Calculated properties

NaInGa2S4 [I4/m] by MS1 (remark: doubtful: the cell and its end members may not have kept one structure) -> energy of mixing from InGaS2 and NaGaS2 in the I4/mcm structure 74.09 meV/atom
CdGa4As4Se [R3m] by PBEsol (remark: without LO-TO splitting) -> highest zone-center phonon frequency 267 cm⁻¹
Be2SnSiAs4 [I-4], +0.8% biaxial strain in the (110) plane by HISS -> calculated smallest direct gap 1.900 eV, energy relative to the unstrained cell 1.507 meV/atom, mean in-plane stress, positive in tension 1.474 GPa
WRh3 [P63/mmc] by BEEF-vdW -> formation energy -0.26 eV per atom
RuSn2 [I4/mcm], +1.6% (100) biaxial strain, out-of-plane dimension fixed by r2SCAN -> lowest optical phonon at the zone centre (negative if imaginary) 73.88 cm⁻¹
Y4ZnGe3 [P4/mmm] by rSCAN -> density of states within about 0.2 eV of the Fermi level 0.684 states/eV per atom
γ′-Ni3Al, uniaxial [001] strain of +2%, laterally clamped by revTPSS -> net magnetic moment 0.20 μB per atom [observed: unstrained Ni3Al (Pm-3m): saturation moment per atom = 0.0563 μB (magnetization measurement)]
Ga5AlP4As2 [P3m1] by PBEsol (remark: doubtful) -> mean electronic relative permittivity 13.73, long-wavelength refractive index (mean over directions) 3.706
ordered Hg0.5Cd0.5Se0.5Te0.5 [I212121] by HSE06 -> calculated band gap 0.56 eV
Sr4ZnIn [P4/mmm] by PBEsol -> resistivity at 300 K 35.0 μΩ cm
ordered In0.5Ga0.5As0.75Sb0.25 [P3m1], +0.5% equibiaxial strain in (0001) by LDA -> energy relative to the unstrained cell 0.517 meV/atom, mean in-plane stress, positive in tension 0.615 GPa
SrRh2Zn [R-3m] by PBEsol -> resistivity at 300 K 42.4 μΩ cm
Cs2NaZnF6 [Fm-3m], 4 GPa by vdW-DF-C09 -> lowest optical phonon at the zone centre (negative if imaginary) 91.80 cm⁻¹
ordered Ge0.5Sn0.5O2 [Cmmm] by rigid-ion Morse (force field) -> volume 10.6 Å³ per atom
Cu3UO4 [I4/mmm] by PBEsol (remark: without LO-TO splitting) -> highest zone-center phonon frequency 494 cm⁻¹
Rb2PbF2Cl2 [I4/mmm] by SevenNet-l3i5 (machine-learned potential) (remark: without LO-TO splitting) -> highest zone-center phonon frequency 188 cm⁻¹
InYAl4 [P-3m1] by PET-OMat-S (machine-learned potential) -> shear modulus (Hill average) 12.83 GPa, Young's modulus (Hill average) 36.01 GPa, elastic constant C11 91.69 GPa, elastic constant C12 42.43 GPa, elastic constant C13 43.68 GPa, elastic constant C33 118.6 GPa
Al7P2As5 [R3m] by PBEsol -> mean electron effective mass 0.31 electron masses
SrNiGa3 [I4mm] by PBEsol+DMFT -> largest lasting moment of a d shell in the paramagnet 0.057 μB, largest instantaneous moment of a d shell 0.965 μB, mass enhancement of the quasiparticles 1.102
LaNiGa [C2/m] by r2SCAN -> electron-phonon coupling constant λ 0.778, electrons' mean free path at 300 K 2.862 nm
ordered Ga0.75Al0.25P0.25Sb0.75 [Cm], +2% (010) biaxial strain, out-of-plane dimension fixed by PET-OMat-S (machine-learned potential) (remark: without LO-TO splitting) -> highest zone-center phonon frequency 347 cm⁻¹
MnSeTe [P3m1] by r2SCAN+rVV10 -> calculated band gap 0.00 eV
TiZrGe [Pmm2] by PBEsol -> formation energy -0.66 eV per atom
ZrTe [I41md] by r2SCAN (remark: without LO-TO splitting) -> highest zone-center phonon frequency 207 cm⁻¹